DFT results

Calculations on Se(P) in gallium phosphide (in the q = +1 charge state) with r2SCAN (remark: such values missed their lab check, which had only other elements; one k-point can split like atoms by about 0.3 eV) yield an initial-state Ga 2p core-level binding-energy shift relative to the perfect crystal, averaged over 4 atoms 2.5 Å from the defect center of 0.69 eV and an initial-state P 2p core-level binding-energy shift relative to the perfect crystal, averaged over 11 atoms 3.9 Å from the defect center of 0.33 eV. Calculations on the (Mg(Ga) + Ga(i)) complex in monoclinic gallium oxide (q = 0, 6-fold coordinated Ga site, host Ga–O bond lengths 1.94–2.08 Å) with r2SCAN (remark: such values missed their lab check, which had only other elements) yield an initial-state Ga 2p core-level binding energy shift relative to the pristine crystal for an atom 1.3 Å from the defect center of 0.07 eV, an initial-state Ga 2p core-level binding energy shift relative to the pristine crystal for an atom 2.8 Å from the defect center of 0.01 eV, an initial-state Ga 2p BE shift vs. pristine bulk (one atom at 3.1 Å from the defect center, lower-valued of 2 distinct environments there) of 0.18 eV, an initial-state ΔEB(Ga 2p) w.r.t. perfect crystal (avg. of 2 atoms at r = 3.1 Å from defect center, higher-valued of 2 site types at this r) of 0.25 eV, an initial-state Ga 2p core-level binding energy shift relative to the pristine crystal for an atom 3.2 Å from the defect center of 0.20 eV and an initial-state Ga 2p core-level binding energy shift relative to the pristine crystal for an atom 3.3 Å from the defect center of -0.12 eV.